Computed values

Compound  Space group  System  Theory  Remark  Result
(311) β1-Ni3Si surface  -  t_film = 7.3 Å  HSE06  doubtful: it includes the strain energy of another functional's geometry  surface formation energy 2.37 J/m2
HfZrCS  P-3m1  neutral S vacancy, relative to the pure elements, supercell of 32 atoms  r2SCAN  -  E_f 4.53 eV
intermetallic CoCu  R3m  substitutional Au impurity at the Cu site (site 4 of 4), 6.25% Au doping  PBEsol  -  DOS within ~0.4 eV of EF 0.858 states/eV per atom; spin polarization around the Fermi energy -57.50 %; cell spin magnetic moment 25.42 μ_B; largest local spin magnetic moment μ_spin 1.666 μ_B
kingstonite (Rh3S4)  C2/m  -  mTASK  -  DOS within ~0.4 eV of EF 0.221 states/eV per atom
NbWSe2Te2  Cm  substitutional Bi impurity at the Se site (site 1 of 4), 12.5% Bi doping  r2SCAN+rVV10  -  cell length a 28.53 Å; cell length b 3.479 Å; cell length c 5.974 Å; avg. dopant–NN distance (3 neighbors) 2.949 Å; ΔV_atom/V_atom 0.980 %
YRu2CP  C2/c  substitutional La impurity at the Y site, sublattice concentration 1/6  HSE06  -  DOS within ~0.4 eV of EF 0.271 states/eV per atom
KScSe2  -  (11-20) film, about 14 Å thick (on the ordered crystal's own axes), with Rb for the outermost K  PBEsol  -  E_vac − E_VBM 4.04 eV
intermetallic TiRh2  -  (010) thin film, ca. 12 Å thick, outermost titanium exchanged for manganese  HSE06  -  calculated band gap 0.00 eV
intermetallic V3Pd2  I4/mmm  substitutional W impurity at the vanadium site (13-fold site), sublattice concentration 1/15  HSE06  -  ΔE_sub 0.62 eV
(101) intermetallic La5Cu4Zn surface  P4/mmm  t_film = 10.6 Å  r2SCAN  -  surface formation energy 1.07 J/m2
cesium scandium sulfide (CsScS2)  P63/mmc  (11-20) facet, t_film = 7.7 Å  SOGGA  doubtful: it includes the strain energy of another functional's geometry  surface formation energy 0.43 J/m2
platinum telluride (PtTe2)  P-3m1  substitutional Co impurity at the Pt site, sublattice concentration 1/9  AM05  -  DOS within ~0.4 eV of EF 0.371 states/eV per atom
calcium tin oxide (Ca2SnO4)  Pbam  substitutional Zn impurity at the Ca site, sublattice concentration 1/8  PBEsol  -  ΔE_sub 4.05 eV
calcium platinum phosphide (CaPt3P)  I4mm  neutral Ca self-interstitial, supercell of 25 atoms  HSE06  -  DOS within ~0.4 eV of EF 0.284 states/eV per atom
hafnium zirconium nitride (Hf3ZrN)  Pm-3m  -  HISS  -  DOS within ~0.4 eV of EF 0.695 states/eV per atom
titanium tungsten chromium nitride (TiWCr2N2)  P4mm  -  r2SCAN  -  cell length a 2.939 Å; cell length c 7.216 Å; D_calc 9.686 g/cc; avg. NN distance rNN 2.040 Å; shortest interatomic distance d_min 1.995 Å
Sb2AsS2  C2/m  Fe substituting for Sb (3-fold site), 1 in 12  r2SCAN+D3(BJ)  -  cell length a 10.70 Å; cell length b 3.946 Å; cell length c 12.37 Å; avg. dopant–NN distance (3 neighbors) 2.390 Å; ΔV_atom/V_atom -1.106 %
beryllium zinc telluride (BeZnTe2)  P-4m2  neutral H interstitial, supercell of 32 atoms  HSE06  -  calculated largest energy gap near the Fermi level 1.141 eV; calculated energy gap between occupied and unoccupied states 1.141 eV; cell spin magnetic moment 1 μ_B; largest local spin magnetic moment μ_spin 0.154 μ_B
Sr4Ag  I4/m  (001) surface, 4.0 Å film  HSE06  doubtful: it includes the strain energy of another functional's geometry  surface formation energy 0.42 J/m2
(110) intermetallic Ca2Pd3 surface  Cmce  t_film = 4.7 Å  MS-PBEl  -  DOS within ~0.2 eV of EF 0.289 states/eV per atom
(100) intermetallic TaMnPt2 surface  I4/mmm  t_film = 3.9 Å  HSE03  -  spin polarization around the Fermi energy 1.88 %; largest local spin magnetic moment μ_spin 4.553 μ_B
silver copper phosphide (AgCu5P)  P4/mmm  neutral Ag vacancy, supercell of 28 atoms  GAM  -  DOS within ~0.4 eV of EF 0.330 states/eV per atom
1T-SnSe2  -  substitutional vanadium impurity at the Sn site, 25% V doping  PBEsol+DMFT  -  largest long-lived d-shell local moment in the paramagnetic state 2.806 μ_B; maximum instantaneous local moment of a d shell 3.111 μ_B
tetragonal BaWO4  -  substitutional Mg impurity at the W site, 25% Mg doping  PBEsol  -  cell spin magnetic moment 4 μ_B